Relaxed structures from a DFT study of these cases:
- an O vacancy with added H near the interface of amorphous ZrO2 on amorphous SiO2
- an O vacancy near the interface of amorphous ZrO2 on amorphous SiO2

They can include metastable forms and reference structures, such as a clean host or a free molecule. Learned potentials proposed many of the starting structures, and made any amorphous part.

A periodic cell (HO149Si35Zr40, charge +1), relaxed in r2SCAN:
225
Lattice="11 0 0 0 11 0 0 0 24.5741" pbc="T T T"
O 7.02 3.702 0.058
Zr 8.038 7.37 0.09
Si 7.986 2.389 0.177
Zr 3.279 10.779 0.241
O 0.752 8.705 0.507
O 1.196 3.295 0.552
O 7.036 1.273 0.941
Zr 4.319 7.586 0.908
O 9.294 2.824 1.073
Zr 10.606 4.663 1.166
O 6.235 8.006 1.211
O 1.589 0.292 1.29
Zr 10.775 10.357 1.303
O 9.033 8.74 1.385
O 8.701 5.887 1.502
Zr 7.252 10.098 1.48
O 3.969 0.879 1.894
O 9.032 0.151 2.029
O 3.35 9.245 1.952
Zr 2.238 2.151 2.085
O 0.623 5.933 2.322
O 4.179 3.361 2.516
O 3.44 6.686 2.51
Zr 5.67 1.954 2.744
O 0.207 1.589 2.983
O 7.377 3.041 3.013
O 0.198 9.149 2.995
O 5.828 10.786 2.966
Zr 9.253 1.931 3.127
O 9.806 4.17 3.245
Zr 7.856 5.028 3.195
Zr 1.674 7.696 3.26
O 7.509 9.085 3.296
O 1.656 3.596 3.445
Zr 9.338 8.27 3.41
Zr 3.715 10.465 3.554
Zr 3.923 5.035 3.705
O 5.926 5.472 3.707
O 2.569 1.052 3.975
O 8.16 0.61 4.397
Zr 0.355 5.052 4.385
O 8.339 6.642 4.379
O 10.919 7.161 4.483
O 2.72 8.792 4.591
O 5.357 1.698 4.697
O 2.181 6.019 4.67
Zr 6.708 10.061 4.877
Zr 1.126 2.037 5.022
O 9.979 2.363 5.234
O 9.202 9.115 5.333
O 4.707 10.166 5.279
O 3.869 3.866 5.406
O 0.279 0.18 5.641
O 7.591 4.394 5.551
O 6.164 8.15 5.558
O 4.439 6.301 5.672
Zr 6.507 6.174 5.795
O 1.239 3.897 5.89
Zr 9.217 0.376 6.098
O 10.155 5.337 6.107
Zr 4.149 8.372 6.25
Zr 9.815 7.356 6.298
Zr 4.446 2.164 6.427
O 2.393 1.582 6.715
Zr 9.054 3.646 6.661
Zr 2.763 5.175 6.665
O 7.311 10.629 6.767
O 8.049 6.787 7.148
O 8.401 1.827 7.242
O 0.467 8.136 7.202
Zr 0.914 10.188 7.217
O 2.806 9.636 7.467
O 4.855 0.508 7.641
O 3.251 6.967 7.687
O 5.928 2.793 7.755
O 9.893 10.398 7.831
O 3.418 3.678 8.012
O 5.101 8.752 8.045
O 1.224 5.55 8.071
O 0.04 3.038 8.162
O 5.832 5.781 8.154
Zr 6.796 0.894 8.276
Zr 1.842 2.278 8.631
O 8.812 4.237 8.627
O 1.038 0.411 8.823
Zr 1.628 7.457 8.868
Zr 7.796 6.063 9.06
Zr 4.007 10.309 9.092
O 9.813 6.553 9.334
Zr 5.098 3.978 9.368
Zr 10.85 4.672 9.359
Zr 4.866 7.307 9.443
O 3.409 1.346 9.667
O 6.069 10.474 9.728
O 8.39 1.136 9.757
O 3.162 8.458 9.82
O 0.404 8.964 9.786
Zr 10.165 10.785 9.833
O 6.912 7.628 9.914
O 3.901 5.631 10.198
O 6.87 4.643 10.296
O 5.899 2.289 10.414
O 1.38 3.558 10.457
O 1.087 6.255 10.562
Zr 8.012 2.947 10.664
O 9.065 9.319 10.841
O 9.825 3.81 11.064
Zr 10.415 7.65 11.056
Zr 7.041 9.363 11.114
O 10.851 1.01 11.196
O 5.102 8.352 11.437
O 3.853 10.614 11.444
Zr 4.2 1.724 11.464
Zr 2.605 5.014 11.646
O 8.876 6.653 11.979
Zr 0.216 2.692 12.094
O 7.174 10.964 12.301
Si 4.156 9.309 12.358
O 2.439 2.081 12.528
O 7.966 2.443 12.591
O 0.399 7.659 12.742
O 7.234 8.235 13.136
Si 7.134 1.237 13.248
O 0.965 4.392 13.247
O 3.525 5.814 13.23
O 2.903 8.657 13.151
O 5.503 1.747 13.288
Si 8.344 7.043 13.431
O 5.162 9.753 13.599
O 0.351 1.856 13.935
Si 1.903 1.472 13.979
O 2.13 10.901 14.05
H 5.141 1.953 14.165
O 7.669 5.833 14.261
Si 0.047 7.581 14.305
Si 6.146 8.686 14.311
O 9.435 7.761 14.398
Si 2.285 9.372 14.486
O 9.65 4.217 14.584
Si 4.352 6.028 14.596
O 5.361 7.317 14.592
Si 0.247 4.62 14.715
O 7.531 0.921 14.767
O 5.113 4.606 14.844
O 0.444 6.195 15.016
O 0.878 8.778 14.994
O 2.861 2.165 15.067
Si 8.366 4.851 15.358
O 7.054 9.395 15.449
O 3.314 9.261 15.723
Si 7.705 10.826 15.941
O 7.252 3.828 15.979
O 3.545 6.285 15.999
O 0.722 3.861 16.063
Si 5.641 3.906 16.213
O 5.006 2.411 16.384
O 9.249 10.856 16.437
Si 3.444 1.98 16.567
O 8.935 5.718 16.593
O 0.363 1.381 17.042
O 3.198 0.487 17.074
O 6.848 0.263 17.23
Si 3.383 9.901 17.2
Si 0.941 2.896 17.339
Si 4.298 6.191 17.443
O 5.048 4.732 17.483
Si 10.057 0.602 17.643
O 2.554 2.888 17.559
O 5.547 7.205 17.627
O 4.831 9.7 17.811
Si 8.979 5.744 18.201
O 2.382 9.126 18.196
O 9.193 1.744 18.427
Si 6.186 10.323 18.352
O 3.231 6.578 18.591
O 0.237 3.373 18.719
O 10.328 6.48 18.675
O 7.083 9.029 18.722
O 8.792 4.266 18.798
O 7.777 6.554 18.829
O 10.4 10.513 18.791
Si 6.53 7.512 18.878
Si 9.726 3.049 19.242
Si 2.633 7.938 19.281
O 5.943 0.206 19.663
O 1.252 7.593 19.964
Si 10.714 7.194 20.068
O 5.851 7.207 20.311
Si 9.879 10.158 20.291
O 9.88 8.548 20.406
O 3.617 8.471 20.467
O 8.392 10.713 20.607
Si 6.987 0.466 20.858
O 9.639 2.868 20.859
O 7.185 2.053 20.971
O 10.494 6.135 21.284
Si 4.676 7.601 21.34
O 10.875 10.886 21.349
Si 8.319 2.836 21.81
O 3.892 6.303 21.906
O 7.756 4.305 22.167
O 6.282 10.947 22.209
O 5.365 8.484 22.532
Si 0.397 0.339 22.801
O 0.97 1.874 22.786
Si 10.665 6.591 22.832
O 1.04 7.507 22.786
O 5.162 4.23 22.858
O 2.557 4.119 22.954
Si 3.837 5.148 23.06
O 1.689 10.289 23.133
O 8.514 2.054 23.236
Si 6.105 9.743 23.237
Si 6.657 4.622 23.327
O 9.421 7.487 23.288
Si 1.945 2.812 23.703
O 6.759 6.157 23.738
Si 1.573 8.687 23.717
O 10.753 5.374 23.908
O 10.397 0.053 24.011
O 7.497 9.375 23.981
O 3.159 8.641 24.069
O 3.08 1.814 24.308
O 3.884 5.911 24.482
O 5.257 10.273 24.537

A periodic cell (HO149Si35Zr40, charge +1), relaxed in r2SCAN:
225
Lattice="11 0 0 0 11 0 0 0 24.5741" pbc="T T T"
O 7.026 3.707 0.1
Zr 8.05 7.37 0.104
Si 7.997 2.395 0.202
Zr 3.283 10.781 0.231
O 0.757 8.71 0.505
O 1.215 3.295 0.557
O 7.039 1.271 0.947
Zr 4.337 7.598 0.9
O 9.308 2.826 1.093
Zr 10.624 4.662 1.17
O 6.252 8.011 1.235
O 1.601 0.293 1.288
Zr 10.784 10.362 1.306
O 9.043 8.744 1.39
O 8.725 5.886 1.512
Zr 7.259 10.088 1.484
O 3.98 0.875 1.888
O 9.04 0.155 2.031
O 3.345 9.237 1.957
Zr 2.248 2.149 2.087
O 0.641 5.937 2.325
O 4.195 3.361 2.505
O 3.465 6.686 2.504
Zr 5.688 1.951 2.713
O 0.224 1.578 2.987
O 7.395 3.032 3.021
O 0.215 9.146 2.994
O 5.839 10.776 2.957
Zr 9.27 1.924 3.142
Zr 7.88 5.019 3.204
Zr 1.693 7.697 3.248
O 9.828 4.168 3.258
O 7.531 9.091 3.308
O 1.664 3.591 3.447
Zr 9.355 8.267 3.416
Zr 3.732 10.465 3.547
Zr 3.953 5.036 3.691
O 5.951 5.468 3.705
O 2.591 1.054 3.98
O 8.182 0.604 4.409
Zr 0.369 5.056 4.391
O 8.36 6.64 4.388
O 10.94 7.159 4.49
O 2.734 8.789 4.595
O 5.381 1.676 4.666
O 2.205 6.016 4.66
Zr 6.72 10.068 4.884
Zr 1.142 2.036 5.026
O 10.001 2.359 5.241
O 9.228 9.11 5.334
O 4.715 10.177 5.284
O 3.892 3.853 5.394
O 7.632 4.399 5.549
O 0.297 0.176 5.634
O 6.171 8.151 5.55
O 4.461 6.292 5.661
Zr 6.534 6.175 5.796
O 1.261 3.907 5.892
Zr 9.234 0.361 6.113
O 10.195 5.344 6.143
Zr 4.155 8.37 6.236
Zr 9.834 7.36 6.311
Zr 4.46 2.123 6.382
Zr 2.788 5.167 6.63
O 2.41 1.576 6.707
Zr 9.084 3.635 6.671
O 7.329 10.622 6.772
O 8.066 6.79 7.158
O 0.511 8.103 7.206
Zr 0.948 10.171 7.196
O 8.429 1.816 7.258
O 2.84 9.639 7.477
O 4.885 0.507 7.651
O 5.957 2.791 7.662
O 3.273 6.973 7.672
O 9.92 10.333 7.813
O 3.443 3.677 8.01
O 5.145 8.739 8.034
O 0.061 3.039 8.149
O 5.851 5.761 8.147
O 1.358 5.5 8.184
Zr 6.813 0.893 8.304
Zr 1.874 2.252 8.647
O 8.815 4.213 8.631
O 1.031 0.397 8.795
Zr 1.646 7.471 8.895
Zr 7.816 6.038 9.064
Zr 4.024 10.353 9.126
Zr 5.18 3.88 9.289
O 9.841 6.515 9.343
Zr 10.86 4.631 9.376
H 3.066 5.337 9.364
Zr 4.913 7.347 9.389
O 3.419 1.337 9.654
O 6.092 10.442 9.738
O 8.45 1.089 9.753
O 3.189 8.453 9.81
O 0.429 8.932 9.8
Zr 10.169 10.741 9.817
O 6.931 7.593 9.919
O 3.73 5.576 10.045
O 5.973 2.2 10.242
O 6.858 4.617 10.298
O 1.383 3.517 10.471
O 1.105 6.231 10.632
Zr 8.017 2.902 10.669
O 9.075 9.259 10.8
O 9.841 3.773 11.053
Zr 10.423 7.62 11.08
O 10.91 0.93 11.194
Zr 7.064 9.351 11.156
O 5.105 8.32 11.417
O 3.876 10.611 11.416
Zr 4.248 1.736 11.561
Zr 2.467 4.939 11.814
O 8.916 6.625 12.048
Zr 0.182 2.602 12.098
Si 4.173 9.303 12.333
O 7.342 10.889 12.333
O 2.434 2.135 12.541
O 8.016 2.388 12.561
O 0.404 7.726 12.757
O 5.527 1.683 13.047
O 2.92 8.681 13.146
Si 7.076 1.216 13.205
O 0.954 4.376 13.25
O 3.518 5.846 13.217
O 7.243 8.205 13.163
Si 8.369 7.043 13.49
O 5.202 9.747 13.546
O 0.355 1.837 13.945
Si 1.925 1.509 14.005
O 2.187 10.94 14.053
O 7.687 5.858 14.347
Si 0.064 7.622 14.321
Si 6.149 8.692 14.32
O 9.454 7.797 14.44
O 9.634 4.188 14.513
Si 2.325 9.406 14.487
Si 4.344 6.042 14.601
O 5.347 7.332 14.608
O 7.465 0.946 14.747
Si 0.211 4.625 14.718
O 5.091 4.618 14.838
O 0.441 6.202 14.974
O 0.924 8.8 15.01
O 2.798 2.258 15.111
Si 8.374 4.791 15.366
O 7.027 9.42 15.466
O 3.364 9.292 15.717
Si 7.661 10.879 15.928
O 7.225 3.815 15.985
O 3.479 6.292 15.966
O 0.683 3.888 16.067
Si 5.607 3.91 16.209
O 9.207 10.92 16.434
O 4.949 2.452 16.502
Si 3.392 2.02 16.597
O 9.086 5.532 16.607
O 3.071 0.514 17.044
O 0.301 1.434 17.075
O 6.836 0.314 17.24
Si 3.352 9.944 17.196
Si 0.891 2.942 17.361
Si 4.207 6.214 17.426
O 5.063 4.822 17.454
O 2.496 2.92 17.605
Si 9.989 0.66 17.657
O 5.335 7.353 17.654
O 4.777 9.853 17.866
Si 8.937 5.748 18.193
O 2.369 9.1 18.157
O 9.133 1.814 18.445
Si 6.162 10.406 18.376
O 7.641 6.59 18.498
O 3.099 6.513 18.567
O 0.162 3.459 18.715
O 10.226 6.557 18.705
O 7.014 9.077 18.743
Si 6.446 7.561 18.815
O 10.325 10.563 18.803
O 8.717 4.348 18.955
Si 9.675 3.105 19.278
Si 2.593 7.915 19.25
O 5.946 0.291 19.69
O 1.205 7.653 19.963
Si 10.671 7.244 20.088
O 5.893 7.172 20.29
Si 9.846 10.2 20.312
O 3.631 8.415 20.409
O 9.837 8.591 20.447
O 8.373 10.762 20.661
Si 6.969 0.519 20.901
O 9.64 2.871 20.894
O 7.166 2.104 21.036
O 10.482 6.16 21.289
Si 4.699 7.578 21.302
O 10.874 10.912 21.351
Si 8.33 2.862 21.852
O 3.923 6.286 21.893
O 7.788 4.336 22.229
O 6.257 10.974 22.24
O 5.37 8.489 22.489
Si 0.401 0.349 22.803
O 0.978 1.881 22.794
Si 10.677 6.589 22.84
O 1.054 7.501 22.791
O 5.177 4.224 22.889
O 2.571 4.121 22.956
Si 3.851 5.15 23.062
O 1.691 10.292 23.129
Si 6.102 9.733 23.23
O 8.529 2.064 23.267
O 9.437 7.481 23.313
Si 6.663 4.63 23.368
Si 1.96 2.816 23.704
Si 1.579 8.69 23.715
O 6.742 6.166 23.782
O 10.771 5.365 23.909
O 10.406 0.059 24.018
O 7.497 9.363 23.973
O 3.165 8.648 24.065
O 3.095 1.812 24.301
O 3.883 5.927 24.476
O 5.257 10.234 24.548

A periodic cell (HO149Si35Zr40, charge +1), relaxed in r2SCAN:
225
Lattice="11 0 0 0 11 0 0 0 24.5741" pbc="T T T"
O 7.034 3.701 0.114
Zr 8.045 7.364 0.096
Si 7.995 2.383 0.217
Zr 3.281 10.774 0.247
O 0.758 8.696 0.496
O 1.222 3.292 0.556
Zr 4.328 7.583 0.905
O 7.037 1.26 0.957
O 9.313 2.809 1.097
Zr 10.623 4.66 1.17
O 6.244 8.005 1.23
O 1.586 0.297 1.293
Zr 10.781 10.347 1.294
O 9.033 8.73 1.39
O 8.717 5.852 1.465
Zr 7.25 10.086 1.482
O 3.968 0.871 1.902
O 9.045 0.142 2.031
O 3.342 9.237 1.957
Zr 2.242 2.153 2.102
O 0.618 5.949 2.326
O 4.186 3.352 2.514
O 3.446 6.675 2.498
Zr 5.678 1.951 2.751
O 0.225 1.592 3.011
O 7.389 3.027 3.023
O 0.213 9.151 2.987
O 5.825 10.776 2.969
Zr 9.264 1.922 3.14
O 9.815 4.169 3.249
Zr 7.868 5.024 3.17
Zr 1.691 7.703 3.252
O 7.517 9.099 3.303
O 1.663 3.612 3.438
Zr 9.346 8.287 3.425
Zr 3.719 10.464 3.56
Zr 3.925 5.027 3.706
O 5.935 5.447 3.707
O 2.594 1.066 4.011
O 8.347 6.643 4.325
O 8.163 0.609 4.401
Zr 0.353 5.066 4.384
O 10.937 7.185 4.497
O 2.749 8.784 4.589
O 5.361 1.692 4.699
O 2.182 6.028 4.665
Zr 6.71 10.067 4.884
Zr 1.128 2.04 5.043
O 9.981 2.365 5.241
O 9.197 9.127 5.348
O 4.705 10.183 5.295
O 3.832 3.844 5.391
O 6.154 8.152 5.542
O 7.625 4.408 5.564
O 4.439 6.292 5.649
O 0.27 0.186 5.654
Zr 6.52 6.17 5.782
O 1.228 3.906 5.887
Zr 9.216 0.377 6.112
O 10.16 5.365 6.105
Zr 4.159 8.375 6.244
Zr 9.878 7.399 6.314
Zr 4.398 2.131 6.406
Zr 9.097 3.655 6.654
Zr 2.754 5.196 6.652
O 2.332 1.522 6.78
O 7.326 10.617 6.779
O 8.078 6.831 7.108
O 8.366 1.857 7.21
O 0.466 8.291 7.194
Zr 0.948 10.373 7.319
O 4.861 0.494 7.627
O 2.772 9.603 7.556
O 5.898 2.8 7.676
O 3.306 6.979 7.687
O 9.928 10.534 7.895
O 3.414 3.705 7.985
O 1.202 5.676 8.011
O 5.127 8.792 8.031
O 5.87 5.798 8.076
O 0.074 3.096 8.164
Zr 6.783 0.91 8.255
O 8.801 4.213 8.66
Zr 1.892 2.352 8.768
Zr 1.661 7.585 8.793
O 1.032 0.513 9.013
Zr 7.827 6.109 9.001
Zr 4.024 10.348 9.136
Zr 5.127 3.99 9.277
O 9.822 6.583 9.314
Zr 10.913 4.707 9.368
Zr 4.908 7.349 9.402
O 8.41 1.195 9.702
O 3.504 1.369 9.654
O 3.213 8.467 9.848
O 0.449 9.05 9.786
O 6.086 10.514 9.764
O 6.956 7.649 9.88
Zr 10.173 10.901 9.917
O 3.964 5.64 10.137
O 5.981 2.33 10.292
O 1.51 3.72 10.315
O 6.857 4.712 10.251
Zr 8.056 3.056 10.467
O 1.121 6.359 10.521
O 9.09 9.333 10.781
Zr 10.454 7.712 11.012
O 9.834 3.861 11.069
Zr 7.075 9.369 11.125
O 10.627 1.155 11.397
O 5.151 8.354 11.411
Zr 4.391 1.737 11.509
Zr 2.628 5.106 11.488
O 3.859 10.627 11.463
O 8.993 6.658 12.028
Si 4.203 9.307 12.338
O 7.406 10.922 12.294
O 8.166 2.394 12.541
O 2.446 1.914 12.617
H 2.054 2.809 12.595
Zr 10.277 2.579 12.667
O 0.422 7.833 12.716
O 5.639 1.752 13.055
Si 7.153 1.226 13.18
O 0.864 4.026 13.24
O 3.452 5.797 13.186
O 7.292 8.193 13.151
O 3.014 8.59 13.175
Si 8.431 7.043 13.467
O 5.253 9.753 13.54
Si 1.822 1.315 14.079
O 0.255 1.577 14.11
O 2.179 10.78 14.084
O 7.78 5.81 14.296
Si 0.108 7.574 14.263
Si 6.176 8.659 14.293
O 9.643 4.02 14.505
Si 4.324 6.015 14.526
O 5.364 7.29 14.534
O 9.507 7.769 14.454
Si 2.406 9.262 14.532
O 7.597 0.928 14.708
Si 0.263 4.507 14.695
O 5.093 4.601 14.772
O 0.453 6.087 14.782
O 2.69 2.149 15.132
O 1.037 8.608 15.076
Si 8.385 4.732 15.345
O 7.059 9.391 15.439
O 3.461 9.24 15.753
O 7.211 3.778 15.933
O 3.481 6.277 15.907
Si 7.682 10.85 15.905
O 0.677 3.87 16.105
Si 5.585 3.889 16.144
O 4.914 2.436 16.425
O 9.206 10.888 16.472
Si 3.372 1.973 16.589
O 9.143 5.43 16.579
O 3.093 0.467 17.058
O 0.304 1.408 17.105
O 6.782 0.294 17.164
Si 3.38 9.901 17.23
Si 0.898 2.911 17.393
O 5.066 4.808 17.39
Si 4.212 6.202 17.365
O 2.505 2.882 17.615
O 5.33 7.352 17.592
Si 9.995 0.63 17.689
O 4.765 9.829 17.978
O 2.359 9.054 18.145
Si 8.933 5.704 18.162
O 7.612 6.54 18.373
Si 6.191 10.39 18.354
O 9.139 1.784 18.475
O 3.112 6.477 18.519
O 0.166 3.438 18.738
O 10.194 6.537 18.697
Si 6.456 7.548 18.743
O 7.063 9.055 18.66
O 10.343 10.529 18.818
O 8.712 4.32 18.951
Si 2.597 7.862 19.23
Si 9.676 3.085 19.3
O 6.03 0.289 19.66
O 1.211 7.571 19.933
Si 10.672 7.202 20.083
O 5.917 7.183 20.229
Si 9.876 10.17 20.332
O 3.627 8.364 20.389
O 9.866 8.561 20.456
O 8.405 10.728 20.693
Si 7.008 0.503 20.906
O 9.655 2.871 20.914
O 7.197 2.089 21.037
O 10.482 6.127 21.288
Si 4.727 7.555 21.269
O 10.913 10.894 21.347
Si 8.342 2.855 21.871
O 3.975 6.25 21.865
O 7.795 4.326 22.24
O 6.258 10.963 22.223
O 5.386 8.479 22.451
Si 0.418 0.341 22.806
O 0.986 1.875 22.795
Si 10.681 6.577 22.836
O 1.05 7.504 22.771
O 2.582 4.109 22.947
O 5.187 4.194 22.901
Si 3.868 5.132 23.052
O 1.707 10.286 23.138
Si 6.1 9.723 23.216
O 8.528 2.05 23.281
O 9.434 7.461 23.303
Si 6.668 4.618 23.38
Si 1.97 2.809 23.707
Si 1.587 8.678 23.71
O 6.733 6.159 23.776
O 10.793 5.359 23.906
O 10.406 0.043 24.002
O 7.492 9.356 23.966
O 3.17 8.63 24.063
O 3.101 1.801 24.302
O 3.886 5.922 24.458
O 5.25 10.229 24.527

A periodic cell (HO149Si35Zr40, charge +3), relaxed in HSE06:
225
Lattice="11 0 0 0 11 0 0 0 24.5741" pbc="T T T"
Si 8.004 2.338 0.223
O 7.077 3.724 0.258
Zr 3.219 10.702 0.324
O 0.651 8.645 0.391
O 1.196 3.246 0.562
Zr 4.327 7.559 0.918
O 7.032 1.224 0.966
O 9.308 2.778 1.102
Zr 10.698 4.703 1.062
O 8.84 5.791 1.12
O 6.229 8.048 1.244
Zr 10.734 10.242 1.227
O 1.508 0.239 1.402
O 8.989 8.677 1.394
Zr 7.254 10.022 1.527
O 3.925 0.792 1.974
O 3.342 9.201 2.03
O 9.08 0.133 2.071
Zr 2.234 2.123 2.097
O 0.574 5.975 2.335
O 4.181 3.259 2.415
O 3.425 6.631 2.509
Zr 5.672 1.878 2.648
Zr 7.818 4.885 2.596
O 7.398 2.939 3.038
O 0.207 9.038 2.953
O 5.861 10.732 2.994
O 0.248 1.744 3.136
O 9.744 4.192 3.141
Zr 9.261 1.898 3.173
Zr 1.741 7.679 3.313
O 1.803 3.712 3.36
O 5.908 5.313 3.421
O 7.601 9.132 3.373
Zr 9.381 8.214 3.476
Zr 3.794 4.89 3.593
Zr 3.751 10.438 3.634
O 8.22 6.449 3.866
O 2.657 1.09 4.151
Zr 0.254 5.069 4.321
O 8.301 0.572 4.534
O 5.414 1.634 4.605
O 10.935 7.14 4.582
O 2.814 8.765 4.631
O 2.158 5.998 4.652
Zr 6.798 10.103 4.938
Zr 1.075 2.079 5.035
Zr 6.57 6.214 5.2
O 9.825 2.475 5.383
O 3.773 3.788 5.36
O 9.165 8.878 5.428
O 4.763 10.197 5.376
O 0.206 0.274 5.64
O 4.533 6.266 5.562
O 6.234 8.192 5.577
O 1.142 3.924 5.819
O 7.237 4.489 5.902
O 9.982 5.32 5.984
Zr 4.306 1.991 6.185
Zr 9.237 0.617 6.327
Zr 4.28 8.304 6.312
Zr 9.993 7.375 6.475
Zr 2.722 5.196 6.557
Zr 8.836 3.839 6.714
O 2.25 1.512 6.782
O 7.366 10.798 6.84
O 8.147 6.85 7.206
Zr 1.219 10.576 7.221
O 0.446 8.522 7.276
O 5.696 2.763 7.479
O 2.8 9.399 7.466
O 8.466 1.994 7.644
O 1.072 5.813 7.742
O 3.393 6.815 7.728
O 4.613 0.589 7.77
O 3.323 3.769 7.996
O 10.338 10.836 8.009
O 5.09 8.711 8.152
Zr 6.624 0.99 8.34
O 0.344 3.056 8.382
O 8.922 4.405 8.736
Zr 1.676 7.611 8.668
Zr 2.1 2.362 8.902
O 6.086 5.571 8.892
O 1.949 0.331 9.084
Zr 5.11 3.839 9.133
Zr 8.018 6.354 9.102
O 10.038 6.782 9.212
Zr 3.943 10.223 9.159
Zr 0.04 4.777 9.337
Zr 4.895 7.268 9.643
O 5.902 10.675 9.729
O 8.307 0.418 9.793
O 6.686 2.696 9.805
O 6.933 7.825 9.855
O 3.153 8.385 9.86
O 0.546 8.969 10.043
Zr 10.269 10.613 9.974
O 3.917 2.376 10.117
Zr 8.647 2.499 10.305
O 1.19 6.294 10.315
O 3.962 5.569 10.437
O 1.551 3.699 10.64
O 10.56 1.38 10.803
O 9.201 9.171 10.916
Zr 7.18 9.63 10.922
O 9.988 3.941 10.987
Zr 10.567 7.555 11.104
O 5.115 8.581 11.351
O 3.884 10.828 11.427
O 8.706 6.468 11.466
Zr 2.506 5.457 11.886
Zr 4.007 1.853 12.022
Zr 0.255 2.81 12.126
O 8.223 2.289 12.213
Si 4.206 9.51 12.337
O 7.341 10.855 12.398
O 2.042 1.592 12.584
O 3.682 3.824 12.587
O 0.915 6.888 12.6
O 5.714 1.833 12.946
O 7.271 8.195 12.889
Si 8.342 6.96 12.966
O 2.827 9.056 13.037
Si 7.249 1.306 13.086
O 3.494 6.393 13.347
H 4.2 4.104 13.374
O 0.924 4.321 13.388
O 9.772 7.683 13.395
O 5.224 9.797 13.581
O 0.038 1.983 13.966
O 7.853 5.886 14.04
Si 0.223 7.194 14.041
Si 1.473 1.292 14.121
Si 6.347 8.78 14.16
O 1.289 10.736 14.327
Si 2.124 9.384 14.467
O 7.684 1.117 14.634
O 9.493 4.032 14.689
O 4.928 4.807 14.743
Si 4.392 6.362 14.676
O 5.596 7.454 14.682
Si 0.076 4.399 14.818
O 0.983 8.332 14.825
O 2.629 1.883 15.067
O 0.075 6.004 15.063
O 7.361 9.521 15.164
Si 8.276 4.912 15.292
O 3.201 9.46 15.635
O 7.073 3.96 15.796
Si 7.877 10.97 15.756
O 4.871 2.487 16.147
Si 5.481 3.976 16.055
O 3.625 6.585 16.085
O 0.612 3.78 16.185
O 9.398 10.962 16.319
Si 3.393 1.943 16.512
O 8.714 5.831 16.543
O 7.011 0.263 17.081
Si 3.508 9.934 17.145
O 3.336 0.521 17.225
O 0.468 1.324 17.153
O 4.944 4.739 17.376
O 5.043 9.669 17.446
Si 0.969 2.852 17.459
O 2.581 2.914 17.512
Si 4.305 6.226 17.524
Si 10.101 0.587 17.645
O 5.575 7.155 17.825
Si 8.952 5.766 18.143
O 2.634 9.114 18.207
Si 6.32 10.298 18.162
O 9.236 1.723 18.43
O 8.878 4.245 18.637
O 10.316 6.516 18.563
O 7.181 9.01 18.646
O 3.22 6.521 18.675
O 10.348 10.45 18.765
O 0.291 3.301 18.855
O 7.812 6.495 18.972
Si 6.619 7.527 18.984
Si 9.728 3.039 19.245
Si 2.679 7.928 19.308
O 6.007 0.17 19.479
O 1.209 7.723 19.838
Si 10.709 7.215 19.965
Si 9.851 10.125 20.275
O 9.833 8.516 20.396
O 5.979 7.362 20.456
O 3.607 8.372 20.573
O 8.385 10.711 20.621
Si 6.934 0.397 20.775
O 9.504 2.894 20.853
O 7.078 1.982 21.017
O 10.58 6.115 21.167
O 10.873 10.839 21.332
Si 4.711 7.547 21.422
Si 8.21 2.793 21.823
O 4.022 6.165 21.915
O 6.164 10.782 22.054
O 7.684 4.255 22.27
Si 10.762 6.544 22.714
O 1.099 7.511 22.675
O 5.293 8.382 22.711
Si 0.407 0.306 22.77
O 0.998 1.832 22.776
O 2.598 4.041 22.992
O 5.169 4.121 23.081
Si 3.861 5.079 23.117
O 1.702 10.27 23.142
O 9.473 7.381 23.196
Si 6.032 9.73 23.236
O 8.427 2.027 23.264
Si 6.653 4.59 23.47
Si 1.954 2.749 23.722
Si 1.564 8.661 23.665
O 10.947 5.356 23.807
O 6.728 6.13 23.862
O 10.406 0.039 23.989
O 7.454 9.407 23.971
O 3.108 8.62 24.164
O 3.029 1.741 24.419
O 3.85 5.911 24.501
Zr 8.082 7.432 24.513
O 5.19 10.32 24.508
